Calculations on Hf-site Mn (Mn_Hf) in zircon-type hafnium silicate (charge 0, spin 3/2, about C2v symmetry, nucleus: O with 1 Si at 1.64 Å, 1 Mn at 2.10 Å and 1 Hf at 2.27 Å, 2.1 Å from the atom with the most spin, mean of 2 alike) with DFT-HSE06 yield a principal component of A(¹⁷O) with the smallest absolute value of -1.00 MHz, a ¹⁷O principal hyperfine coupling constant (middle by magnitude) of -6.29 MHz, a ¹⁷O principal hyperfine coupling constant (largest in magnitude) of -6.68 MHz and a core spin-polarisation contribution to A_iso(¹⁷O) of -0.46 MHz.

Calculations on the second transition state in the aqueous cleavage of the Si-O bond of Si(NH2)2(OH)-OSiH3 (a cluster model of silicon oxynitride) by HF2⁻ with NH4⁺ (3 further explicit waters, etchant at 1 mol/L, its parts already together, associative path; at this point: H transfer) with ωB97M-V/SMD//B3LYP-D4 yield a Wiberg bond index of the Si–O bond to the leaving group of 0.68, a central Si atomic charge (IAO) of 1.89 e and a charge of the departing O atom in the intrinsic atomic orbital basis of -1.02 e.